First-principles data

* copper [Fm$\bar{3}$m, cubic], substitutional Ru-Ti pair (both on Cu sites), 108-site supercell, pair separation 2.34 Å, lattice-site separation 2.53 Å, 4 common host neighbors: r²SCAN V$_{rel}$(pair) − ΣV_rel(isolated defects) 0.1 Å^3, largest displacement among the host lattice atoms 0.12 Å, partial charge on ruthenium from Bader analysis -0.41 e, closest Ru-Cu contact 2.56 Å, off-centre shift of ruthenium relative to its lattice site 0.08 Å, partial charge on titanium from Bader analysis 1.37 e
* otherwise H-covered Si(110), reaction GeCl3* + H* → GeCl2* + HCl(g) (elimination from an adsorbed fragment; the group's Cl leaves with the other site's H) at two bonded surface atoms (Si-GeCl3 and Si-H), 1.25 nm² cell: transition-state theory on HSE06-D3(BJ)//r2SCAN+rVV10 with a ωB97M-V cluster correction (remark: not checked against measurements; the saddle may be that of another motion) base-10 logarithm of the rate constant in s⁻¹ for crossing the activation barrier at 400 °C -5.0, base-10 logarithm of the rate constant in s⁻¹ for crossing the activation barrier at 600 °C -0.5, base-10 logarithm of the rate constant in s⁻¹ for crossing the activation barrier at 800 °C 2.3, base-10 logarithm of the rate constant in s⁻¹ for crossing the activation barrier at 1000 °C 4.2
* hydroxylated anatase TiO2(001), with 4.7 terminal OH per nm², surface Ti atom (bonded to 5 O, and to I of the adsorbate; 1.5 Å below the adsorbate-free surface's top heavy atom) beside reacted SiH2I2 (split into H2ISi (on O) and I (on Ti)), coverage 0.78 per nm²: HSE06 ΔSCF on r2SCAN+rVV10 geometries (remark: its lab check passed, but had no case like this; the real surface's full reconstruction is left out; other products may be lower; less sure for a transition metal in a compound) binding energy offset of the titanium 2p3/2 photoemission peak from the substrate's own peak -0.55 eV
* adsorbate-free Pt(111), C atom (in C11H10Co2O5; bonded to H, C and Co, and to Pt of the surface) of the adsorbed product of the step CCTBA → CO* + C11H10Co2O5* (CCTBA dissociates at its Co-C bond), coverage = 0.94/nm2: PBEsol ΔSCF on r2SCAN+rVV10 geometries (remark: its lab check passed, but had no case like this; the program warned about the relaxation's electronic state; the product may have lower forms) C 1s core-level binding energy (CLBE, Fermi-level reference, aligned to one measured peak) 283.69 eV
* amorphous oxide with a metal composition of In:Ga:Zn = 1:2:1, Zn atom (bonded to 5 O; 3.45 Å from the defect) at an O vacancy (charge +2; the missing O was bonded to 1 In and 2 Ga; nearest metals Ga at 2.0 Å, In at 2.4 Å, Ga at 3.0 Å, Ga at 3.1 Å and Ga at 3.2 Å): r²SCAN (remark: such values missed their lab check; a learned potential made the glass) zinc-67 quadrupolar coupling C_Q 13.9 MHz, electric-field-gradient (EFG) asymmetry η 0.32
* wurtzite gallium(III) nitride [P6$_3$mc, hexagonal], Zn atom occupying a Ga lattice site next to a H interstitial, most favourable atomic arrangement for each defect charge: HSE (remark: not checked against measurements) lowest principal value of the force dipole tensor at defect charge q = 0 (positive when it dilates the crystal) 7.3 eV, middle principal value of the elastic dipole tensor P$_{ij}$ at q = 0 (positive = expands the crystal) 7.3 eV, highest principal component of the elastic dipole tensor, P$_{max}$ (charge state 0, positive for expansion of the host) 11.5 eV
* adsorbate-free Ir(111), band of the Ir-C stretch of CH3 bonded to Ir (one mode per cell) at the reacting site after the step SiMe3* → SiMe2* + Me* (earlier: SiMe3(NMe2) dissociates at its bond to NMe2), 1.0 nm² supercell: rev-vdW-DF2 (remark: such values missed their lab check in r2SCAN+rVV10; the product may have lower forms) harmonic normal-mode frequency 494 cm^-1
* hexagonal La2O3 [P-3m1], Ge on La's site next to interstitial H, charge +1, spin 1/2, about Cs symmetry, nucleus: O with 1 Ge at 1.88 Å and 3 La at 2.52 to 2.60 Å, 1.88 Å from the atom with the most spin: r2SCAN on HSE06 geometries (remark: this charge is never the stable one; in a test radical the isotropic part was over 25% off the all-electron value) ¹⁷O A$_{iso}$ -90.8 MHz, ¹⁷O anisotropic hfi parameter (A∥ − a)/2 -17.9 MHz
* HfZrO4 [Pc], Pt on Hf's site, polar orthorhombic phase, Hf and Zr in alternate (001) planes, charge -3, spin 1/2, about C1 symmetry, nucleus: Pt with 3 O at 2.00 to 2.26 Å, 1 Zr at 2.77 Å and 1 Hf at 2.94 Å, part of the defect and with the most spin: PBEsol on HSE06 geometries (remark: this charge is never the stable one) spin-up minus spin-down electron count in the atom's Voronoi cell 0.586 electrons
* MgO [Fm-3m], Sn on Mg's site, neutral: r2SCAN + T-matrix (remark: not checked against measurements) lowest phonon scattering resonance frequency (sharp or broad) from phase-shift analysis 3.8 THz
* H/Au(100) with 17.8 H atoms nm⁻² adsorbed on the originally clean surface, removal of one surface atom as AuH(g), surface unit cell of 1.34 nm²: RPBE//r2SCAN+rVV10 (remark: not checked against measurements; a rebuilt layer, which a real surface needn't reach; an upper bound) removal energy at the easiest site found, with any ligands taken from the surface 1.39 eV
* monoclinic hafnia, Ca atom occupying a Hf lattice site next to a Ti atom occupying a Hf lattice site, charge -1, spin 1/2, about C1 symmetry, nucleus: O with 1 Ti at 1.87 Å, 1 Hf at 2.12 Å and 1 Ca at 2.53 Å, 2.16 Å from the atom with the most spin: r2SCAN on HSE06 geometries (remark: this charge is never the stable one; in a test radical the isotropic part was over 25% off the all-electron value) ¹⁷O A$_{iso}$ -68.0 MHz, ¹⁷O anisotropic hfi parameter (A∥ − a)/2 -61.7 MHz
* antiparallel MgCl$_2$/PtS$_2$ heterobilayer (MgCl$_2$ on top) in AbC CbA stacking, anion positions in capital letters, lowest plane first, strained to remove the lattice mismatch: optB86b-vdW (remark: not checked against measurements) E$_{tot}$ − E$_{tot}$(AbC AcB stacking) 59.00 meV per unit cell, interlayer separation measured between the facing planes of atoms 3.639 Å, potential step ΔV (upper minus lower vacuum) 89.2 mV
* gas-phase reaction W((CH$_3$)$_3$CN)2(N(CH$_3$)$_2$)2 + H$_2$O ⟶ W((CH$_3$)$_3$CNH)((CH$_3$)$_3$CN)(N(CH$_3$)$_2$)2(OH), an addition: transition-state theory with Eckart tunneling on ωB97M-V//ωB97X-D3(BJ) (remark: not checked against measurements; may be far slower at low pressure) log10(k$_∞$/cm³ molecule⁻¹ s⁻¹) at 100 °C -19.4, log10(k$_∞$/cm³ molecule⁻¹ s⁻¹) at 200 °C -18.5, log10(k$_∞$/cm³ molecule⁻¹ s⁻¹) at 300 °C -17.7, log10(k$_∞$/cm³ molecule⁻¹ s⁻¹) at 400 °C -17.2
* alpha-aluminum oxide, N atom occupying an O lattice site next to an O vacancy, spin-polarized, total moment 0 μB at charge state +1 and 1 μB at charge state 0: r2SCAN + one-dimensional multiphonon theory with HSE06 coupling (remark: from an extrapolated curve; other routes probably dominate; such values missed their lab check badly, and real capture can be far faster) electron capture cross section by direct multiphonon emission at 300 K for the defect in charge state +1 1.3e-20 cm²
* fluorinated bixbyite Y2O3(111), with 3.1 F per nm², reaction Y* + 3 F* + 3 HCOOH(g) → Y vacancy + Y(HCOO)3(g) + 3 HF(g) at a top Y atom (originally bonded to 3 O and 3 F), 1.94 nm² cell: ωB97M-V//r2SCAN+rVV10 (remark: r2SCAN+rVV10 missed its lab check on which materials etch) ΔE$_{overall}$ per atom removed 8.33 eV